hybrid DFT (HSE06) gives substitutional strontium on the gallium site (Sr_{Ga}) in luzonite-type Ga0.75Al0.25As (an ordered alloy) (remark: this charge state isn't settled) a shortest Sr–As bond length, q = +1 of 2.88 Å and a Δr(Sr) from the lattice site, q = +1 of 0.70 Å.

HISS predicts that a complex of a fluorine interstitial and substitutional nitrogen on the oxygen site (F_{i}–N_{O}) in alpha-quartz silicon(IV) oxide (net spin 1 μB at charge +1 and 0 μB at charge 0) (remark: such values missed their lab check) has a relaxation energy in charge state +1, from the equilibrium geometry of charge state 0 of 1.58 eV, a S (q = +1, from the q = 0 geometry) of 28, an energy of the effective phonon mode at charge +1, 1D configuration coordinate for the +1/0 transition of 50 meV, a relaxation energy in charge state 0, from the equilibrium geometry of charge state +1 of 1.70 eV, a S (q = 0, from the q = +1 geometry) of 27 and an energy of the effective phonon mode at charge 0, 1D configuration coordinate for the +1/0 transition of 57 meV.

r2SCAN on r2SCAN+rVV10 geometries predicts that reacted SnCl4 (split into Sn (on W) and 4 × Cl (on W)) on adsorbate-free W(110) (coverage 0.88 per nm²) (remark: other products may be lower) has a Φ (with adsorbate) of 4.59 eV.

DFT (r2SCAN) predicts that the 17 O atoms (those within 4 Å of the defect) at an O vacancy with one H 2.5 Å away (charge -1; as H on metal; the missing O was bonded to 2 In, 1 Ga and 1 Zn; the metals nearest to the vacant site are In at 1.8 Å, In at 1.9 Å, In at 2.7 Å, In at 3.3 Å and Ga at 3.6 Å) in amorphous In-Ga-Zn oxide (In:Ga:Zn = 5:1:3) (remark: not checked against measurements; a learned potential made the glass; it may ionize in a larger cell; metals trap two of the electrons, and in HSE06 such forms are almost never as stable as charge +1; without the cell's charged background, about 0.2 eV higher per unit of positive charge) has a mean initial-state ΔE_B(O 1s) relative to the same atoms with no defect of -0.11 eV.

r2SCAN+rVV10 gives one Re atom on free-standing monolayer 1H-WSe2 with O in place of one Se of the upper face (where it lands from above, in a periodic sheet of 81 atoms) an E_HOMO vs. vacuum level on the side with the atom of -4.64 eV and an energy of the lowest unoccupied state referenced to the atom-side vacuum level of -4.05 eV.

RPBE gives diffusion of Mn along the fcc Rh Σ5 (310)[001] symmetric tilt GB (remark: the same calculation in r2SCAN missed its lab check) an activation energy Q for diffusion parallel to [001], incl. any defect formation of 1.17 eV, an activation energy Q for diffusion parallel to [1-30], incl. any defect formation of 1.25 eV, a minimum activation energy over directions, referenced to bulk diffusion of -2.16 eV and a segregation-corrected activation energy difference, Q_gb + E_seg − Q_bulk (easiest direction) of -2.21 eV.

DFT (r2SCAN) gives a Ga atom (bonded to 5 O; to 4 O without the defect; 2.91 Å from the defect) at interstitial H (charge +1; as a hydroxyl; nearest metals Ga at 2.3 Å, Ga at 2.8 Å, Ga at 2.9 Å, Zn at 2.9 Å and Ga at 3.1 Å) in amorphous Ga-Zn oxide (Ga:Zn = 5:1) (remark: not checked against measurements; a learned potential made the glass; without the cell's charged background, about 0.2 eV higher per unit of positive charge; with the core hole its sign may differ) a ΔE_B(Ga 1s, initial state) with respect to the pristine-film Ga average of 0.14 eV and a Ga 1s binding energy shift in the initial-state approximation, relative to the same atom without the defect of 0.12 eV.

G0W0@ωB97X-D3(BJ)//ωB97X-D3(BJ) gives gaseous SiH2Et2 (name: diethylsilane) an E_B of occupied level 7 (numbered from the HOMO, degenerate levels grouped) of 15.3 eV, an E_B of occupied level 8 (numbered from the HOMO, degenerate levels grouped) of 15.7 eV and an E_B of occupied level 9 (numbered from the HOMO, degenerate levels grouped) of 16.9 eV.

HSE06 ΔSCF on r2SCAN+rVV10 geometries gives an F atom (in C4F4; bonded to C; F-C 1.30 Å) of reacted hexafluorobutadiene (split into C4F4 (on Hf and O) and 2 × F (on Hf)) on bare monoclinic HfO2(001) (coverage 0.95 per nm²) (remark: its lab check passed, but had no case like this; the surface is metastable, as it has a lower form; other products may be lower) a F 1s BE (vs. E_vac of the adsorbate-free surface, one-point calibration to experiment) of 694.12 eV.

harmonic transition-state theory on RPBE//rev-vdW-DF2 predicts that the Al(C2H5)3Cl* + RuCl3* → Al(C2H5)2Cl* + Ru(C2H5)Cl3* step on the (110) surface of RuAl with mixed Al/Ru termination (remark: the barrier may be far too high, as the path may not begin at the reactant's lowest pose; no saddle, as the path falls straight to the products) has a 300 °C reverse rate constant per site at unit coverages, log10(k/s⁻¹) of -2.0.

r2SCAN+rVV10 gives the band of the symmetric C-H stretch of CH3 bonded to C (2 modes per cell) at the reacting site after the step SiH3(NiPr2) → SiH3* + NiPr2* on adsorbate-free Mo(110) (1.1 nm² cell) (remark: such values missed their lab check in r2SCAN+rVV10; the product may have lower forms) an intensity-weighted mean harmonic frequency of 3020 cm⁻¹, an anharmonic vibrational frequency in the Morse approximation of 2891 cm⁻¹ and a harmonic frequency with H replaced by D of 2169 cm⁻¹.

ωB97M-V/SMD//B3LYP-D4 predicts that the first intermediate in the aqueous cleavage of the Si-H bond of SiF3-H by HF2⁻ with NH4⁺ (3 further explicit waters, etchant at 1 mol/L, its parts already together, associative path; at this point: adduct) has a Si-H WBO (bond to leaving group) of 0.84, an IAO partial charge of the central Si of 1.78 e, an IAO charge on the leaving H of -0.23 e and a Wiberg index of the Si–O bond just formed of 0.58.

r2SCAN+rVV10 gives an MFM capacitor at V = 0 (film: Pca21 HfO2 (001), both electrodes: W (110)) (8 cation planes thick, bcc W strained to fit the film, abrupt single-domain model, polarization counted from cubic fluorite, with 1/2 O removed for each outermost cation at its top interface, polarized away from the top interface) (remark: not checked against measurements) an E_z in the film (+z along the out-of-plane polarization) of 3.1 MV/cm.

one-shot HSE06 on r2SCAN+rVV10 orbitals and geometries predicts that a free-standing (001) film of 6 cation layers cut from α-PbO2-type (Pbcn) SnO2 (indexed on a 4.7 × 5.7 × 5.2 Å cell, 2×1 cell, with 3 HF taken up on each face per 54 Å² cell) (remark: not checked against measurements; sensitive to the arrangement of H; the k-mesh can miss a band edge) has an ionisation potential averaged over the two faces of 9.18 eV, an E_vac − E_CBM averaged over both faces of 6.38 eV and a calculated bandgap energy (counting any surface states) of 2.8 eV.

DLPNO-CCSD(T)/CBS//B3LYP-D4 plus ωB97M-V/SMD solvation gives OH⁻ attack on a SiF3-OSi(OH)3 cluster representing SiO2 with Si–O bond rupture in aqueous medium (1 further explicit water, etchant at 1 mol/L, associative path) (remark: this method missed its lab check; the change with temperature is unreliable; with so few waters the barrier may be far off) a log10 of the per-bond transition state theory rate in s⁻¹ at 80 °C in 1 M etchant of -1.8.

DFT (r2SCAN) predicts that Ag on Ni's site in amorphous Ni50Ta50 (mean over sites) (remark: not checked against measurements; a learned potential made the glass; only 2 sites gave a value) has an E_sub (vs. bulk Ag and bulk Ni) of 1.82 eV.

DFT (r2SCAN) gives an O atom (bonded to 4 Zn; 3.00 Å from the defect) at interstitial H (charge -1; as H on metal; nearest metals Zn at 1.7 Å, Zn at 1.7 Å, Zn at 2.9 Å, Zn at 3.1 Å and Zn at 3.2 Å) in amorphous In-Zn-O with In:Zn = 1:5 (remark: not checked against measurements; a learned potential made the glass; usually not the lowest form at this charge; without the cell's charged background, about 0.2 eV higher per unit of positive charge; with the core hole its sign may differ) a ΔE_B(O 1s, initial state) with respect to the pristine-film O average of 0.19 eV and an O 1s binding energy shift in the initial-state approximation, relative to the same atom without the defect of -0.03 eV.

DD-r2SCAN predicts that a complex of substitutional fluorine on the oxygen site and substitutional aluminum on the zirconium site (F_{O}–Al_{Zr}) in ordered Hf0.5Zr0.5O2 [Pc] (an ordered alloy, in its lowest form at each charge) (remark: not checked against measurements) has a charge-state transition level (0/-1) referenced to the VBM of 5.82 eV, a pressure dependence of the (0/-1) level above E_V, d(E_T − E_V)/dP of 14 meV/GPa and a ∂(E_CBM − ε(0/-1))/∂P of -1 meV/GPa.

binary-encounter-Bethe (BEB) theory on G0W0 levels//ωB97X-D3(BJ) gives gaseous GaCl2(NEtMe) (name: dichloro(ethylmethylamido)gallium) (remark: not checked against measurements) an electron energy at the peak of the ionisation cross section of 74 eV.

LAK on r2SCAN geometries gives an In atom (bonded to 5 O; to 6 O without the defect; 2.28 Å from the defect) at an O vacancy (charge +2; the missing O was bonded to 2 In and 1 Ga; nearest metals Ga at 2.1 Å, In at 2.3 Å, In at 2.4 Å, In at 3.4 Å and In at 3.6 Å) in amorphous In-Ga-O with In:Ga = 2:1 (remark: such values missed their lab check, which had only other elements; a learned potential made the glass) a ¹¹⁵In quadrupolar coupling constant C_Q of 109 MHz.

DFT (r2SCAN) predicts that cleavage on the (110) plane of BeTe [F-43m] (remark: this method missed its lab check; leaves out plastic flow and lattice trapping) has a lowest mode-I Griffith critical stress intensity K_G among all crack-front directions of 0.302 MPa m^0.5 and an ideally brittle (Griffith) mode I toughness, maximised over crack front orientation of 0.321 MPa m^0.5.

r2SCAN on r2SCAN+rVV10 geometries gives intact adsorbed SiF2 on clean NiSi(010) surface (indexed in Pnma with b as the shortest axis) (coverage 0.89 per nm²) (remark: the thin slab distorts; the surface is metastable, as it has a lower form; at best metastable, as a reacted form is lower) a Φ (with adsorbate) of 5.15 eV.

r2SCAN molecular dynamics predicts that the recoil ejection of Cl from the surface of initially bare Al(111), then modified (added Cl: 14.5 per nm²) (kick along the outward normal to the Cl atom, which has 1 Cl-Al bond to the surface and is outermost, 0.83 nm² cell at 0 K, one trajectory after a recoil of 4.307 eV, the departing fragment being the kicked atoms with any ligands that hung on them, less any that have broken away) has a height gained by the departing fragment at t = 10.69 fs of 0.50 Å, a height gained by the departing fragment at t = 23.99 fs of 1.03 Å, a height gained by the departing fragment at t = 41.52 fs of 1.51 Å, a height gained by the departing fragment at t = 165.02 fs of 2.00 Å, a height gained by the departing fragment at t = 212.95 fs of 2.56 Å and a height gained by the departing fragment at t = 229.14 fs of 3.01 Å.

ωB97X-D3(BJ) predicts that the transition state for conversion of TaF3I2 and HI into TaF2I3 and HF by homogeneous vapor-phase protonolysis (singlet path) has an absolute frequency of the imaginary mode of 816 cm⁻¹ and a total Hirshfeld charge of the reactant 1 fragment of -0.09 e.

DD-r2SCAN predicts that a complex of substitutional hafnium on the aluminum site and substitutional fluorine on the oxygen site (Hf_{Al}–F_{O}) in corundum (aluminium oxide) (in its lowest form at each charge) (remark: not checked against measurements) has a relaxation volume ΔV_rel of the 0 charge state of 17.7 Å³, a rate of change of formation energy with (001) in-plane biaxial tensile strain at charge 0 of -571 meV/%, a strain derivative of the defect formation energy for uniaxial stress along [100] (tensile strain positive), charge state 0, minimum over defect orientations of -213 meV/% and a dE_f/dε for uniaxial stress ∥ [100] (ε > 0 in tension, q = 0, max. over orientations) of -181 meV/%.

harmonic transition-state theory on r2SCAN+rVV10//rev-vdW-DF2 predicts that the reaction HI* → H* + I* on Ru(0001) precovered with 1.3 PhEt per nm² (1.59 nm² cell, PhEt: ethylbenzene) (remark: the same calculation in rev-vdW-DF2 missed its lab check on clean surfaces' barriers; any barrier to entering the layer is left out) has a log10 of the reactive sticking coefficient at 300 °C, neglecting site blocking by the layer of 0.0.

DFT (PBEsol) predicts that a chlorine interstitial (Cl_{i}) in 4H-carborundum (4H polytype, charge +1) has a distance from Cl to each of its 2nd to 3rd closest Si neighbors of 2.42 Å and a Cl–Si stretching force constant for the 2nd to 3rd nearest Si atoms of 4.8 eV/Å².

r2SCAN with semicore states gives an O atom (bonded to 4 Zn at 1.87 to 2.06 Å) in amorphous Ga-Zn-O with Ga:Zn = 1:2 (defect-free, quenched sample 4) (remark: such values missed their lab check; a learned potential made the glass) a NQCC C_Q for ¹⁷O of -2.73 MHz.

PBE0-D3(BJ)//ωB97X-D3(BJ) gives the C6H6⁺ + Cr(CO)3 + 2e⁻ fragmentation channel of gas-phase Cr(C6H6)(CO)3 under electron impact (remark: not checked against measurements; the double hybrid and the other functionals disagree; a ground state's spin is unsure) a thermodynamic energy threshold E_thr at 0 K of 11.73 eV.

hybrid DFT (HSE06) predicts that V_Ge near the HfO2/Ge(001) interface (3.2 Å into the Ge from interface 1, the upper (001) face of Ge against HfO2, at a site bonded to 4 Ge) (remark: one site in one model; this method missed its lab check) has an a_iso (73Ge, atom with the most spin, q = +3) of -56.2 MHz.

r2SCAN+rVV10 predicts that the Ca5Zr4O13 member of the Ruddlesden-Popper homologous series (stress-free, space group Cmc21, the ideal Ruddlesden-Popper cell's axes a ≤ b) has an a of 4.017 Å, a unit-cell edge length b of 4.017 Å, a c-axis lattice constant of 35.739 Å and a formula unit volume V_fu of 288.23 Å³.

optB86b-vdW predicts that a bilayer of α-In2Se3-type Al2Se3 (fourfold side down) in AbBcA CaAbC stacking (sites lettered from the bottom, anions in capitals) (remark: not checked against measurements; rough, as the gap is nearly or fully closed) has a calculated bandgap energy of 0.1 eV.